When a nanosheet of CaH4ZnO4 (under an in-plane biaxial strain of +0.5%) is calculated with DFT-PBE, the strain-induced change in total energy is 0.066 meV atom⁻¹ and the average in-plane stress (tensile positive) is 0.341 N/m. We ran GFN1-xTB (tight binding) on Al2PAs in P-4m2, no. 115 (+1.2% equibiaxial strain in (001)) and found that its strain-induced change in total energy is 1.748 meV atom⁻¹ and its average in-plane normal stress (+ tensile, − compressive) is 1.065 GPa. When ZnMgO2 in P-4m2, no. 115 (+2% equibiaxial strain in (001)) is calculated with SCAN, the strain-induced change in total energy is 2.740 meV atom⁻¹ and the average in-plane normal stress (+ tensile, − compressive) is 1.899 GPa. We ran PET-OMAD-S (machine-learned potential) on CuInRb2Cl6 in Fm-3m, no. 225 (-1.2% equibiaxial strain in (001)) and found that its strain-induced change in total energy is 1.023 meV atom⁻¹ and its average in-plane normal stress (+ tensile, − compressive) is -0.611 GPa. We ran GFN1-xTB (tight binding) on zinc-blende GaAs in F-43m (+4.5% uniaxial strain along [110]) and found that its strain-induced change in total energy is 10.37 meV atom⁻¹ and its tension-positive uniaxial stress is 2.988 GPa. We ran DFT-PBEsol on SnPbBa2O6 in P4/mmm, no. 123 (-0.5% equibiaxial strain in (001)) and found that its strain-induced change in total energy is 0.765 meV atom⁻¹ and its average in-plane normal stress (+ tensile, − compressive) is -1.486 GPa. When Cd5S3Se2 in R3m (+0.75% uniaxial strain along [0001]) is calculated with Stillinger-Weber (force field), the strain-induced change in total energy is 0.478 meV atom⁻¹ and the tension-positive uniaxial stress is 0.682 GPa. We ran SevenNet-0 (machine-learned potential) on Ni2Pd3VSiGe2 in Pm, no. 6 (+2.4% equibiaxial strain in (001)) and found that its strain-induced change in total energy is 6.791 meV atom⁻¹ and its average in-plane normal stress (+ tensile, − compressive) is 3.200 GPa. We ran PET-MAD-S 1.6+D3(BJ) (machine-learned potential) on BiAsO4 in I41/a, no. 88 (-2% equibiaxial strain in (001)) and found that its strain-induced change in total energy is 8.805 meV atom⁻¹ and its average in-plane normal stress (+ tensile, − compressive) is -5.527 GPa. We ran revPBE on cuprite (Cu2O) (+6.75% [001]/[110] shear strain) and found that its strain-induced change in total energy is 0.709 meV atom⁻¹ and its shearing stress (τ) is 0.284 GPa. When Li2ZrF6 in P-31m (-1% biaxial strain in the (0001) plane) is calculated with DFT-PBEsol, the strain-induced change in total energy is 0.715 meV atom⁻¹ and the average in-plane normal stress (+ tensile, − compressive) is -1.036 GPa. When TiGeO4 in P-421m, no. 113 (-2.25% equibiaxial strain in (001)) is calculated with DFT-r2SCAN, the strain-induced change in total energy is 13.49 meV atom⁻¹ and the average in-plane normal stress (+ tensile, − compressive) is -9.597 GPa. We ran GFN1-xTB (tight binding) on alpha-Sn in Fd-3m (+1% biaxial strain in the (111) plane) and found that its strain-induced change in total energy is 2.340 meV atom⁻¹ and its average in-plane normal stress (+ tensile, − compressive) is 1.011 GPa. When SnPI in Cm, no. 8 (+1.12% [010]/[001] shear strain) is calculated with PET-MAD-S 1.6+D3(BJ) (machine-learned potential), the strain-induced change in total energy is 0.172 meV atom⁻¹ and the shearing stress (τ) is 0.210 GPa. When a nanosheet of GeBi2Te4 (under an in-plane biaxial strain of +3%) is calculated with revPBE, the strain-induced change in total energy is 11.77 meV atom⁻¹ and the average in-plane stress (tensile positive) is 2.497 N/m. When a nanosheet of W2SSe3 (under an in-plane biaxial strain of +1%) is calculated with GFN1-xTB (tight binding), the strain-induced change in total energy is 2.640 meV atom⁻¹ and the average in-plane stress (tensile positive) is 1.345 N/m.